DFT results

| crystal | symmetry | theory | remark | mean atomic volume [Å³/atom] |
|---|---|---|---|---|
| CaMg₅P₄ (calcium magnesium phosphide) | P-3m1 | DFT (PBEsol) | - | 20.2 |
| IrPdCuGa intermetallic | F-43m | MS0 | - | 13.1 |
| MoCuAl | P4/nmm | r²SCAN+SOC | - | 14.0 |
| WFe₄ intermetallic | I4/mmm | HISS | doubtful: it relaxed to a cell whose proportions differ from the given one's by over 8% | 13.5 |